rMS-RPBEl gives hexagonal Ti6MgS2 (space group P-62m) (remark: doubtful: it includes the strain energy of another functional's geometry) an E_f of -0.4 eV atom⁻¹.

DFT-PBEsol gives orthorhombic Cs3TaO4 (space group Imm2) an E_f of -2.3 eV atom⁻¹.

DFT-HSE06 gives tetragonal Mg2TaPt4Si3 (space group P-4m2) an E_f of -0.7 eV atom⁻¹.

DFT (LDA) predicts that rhombohedral ScAl2SiNO (space group R-3m) (remark: doubtful: it includes the strain energy of another functional's geometry) has an E_f of -1.6 eV atom⁻¹.

MACE-MPA-0+D3(BJ) (machine-learned potential) predicts that monoclinic C6H9BrN2S2 (space group C2/c) has an E_f of -0.2 eV atom⁻¹.

DFT-PBEsol predicts that SrLaCu2Ga12 (space group I4/mmm) has an E_f of -0.4 eV atom⁻¹.

DFT-HSE06 gives RbBaHgBi (space group F-43m) an E_f of -0.7 eV atom⁻¹.

DFT (LDA) predicts that TiMoS3Se (space group R3m) has an E_f of -1.2 eV atom⁻¹.

DFT-r2SCAN predicts that tetragonal RbZnBi (space group P4/nmm) has an E_f of -0.3 eV atom⁻¹.

PET-OMat-S (machine-learned potential) predicts that tetragonal ScRh2CoB (space group P4/mmm) has an E_f of -0.6 eV atom⁻¹.

DFT-PBEsol gives rhombohedral PbZn6Te7 (space group R3m) an E_f of -0.3 eV atom⁻¹.

PET-OMat-S (machine-learned potential) gives orthorhombic Fe4Pt3Ni (space group Pmmm) an E_f of -0.2 eV atom⁻¹.

HSE06+D3(BJ) predicts that triclinic C16H16N2Te4 (space group P-1) (remark: doubtful: it includes the strain energy of another functional's geometry) has an E_f of 0.1 eV atom⁻¹.

DFT-PBEsol predicts that tetragonal YIr2Ge2 (space group P4/nmm) has an E_f of -0.8 eV atom⁻¹.

DFT-PBEsol gives orthorhombic V5PtC2 (space group Immm) an E_f of -0.5 eV atom⁻¹.

WC predicts that rhombohedral Li3MoO3H3 (space group R3) (remark: doubtful: it includes the strain energy of another functional's geometry) has an E_f of -1.3 eV atom⁻¹.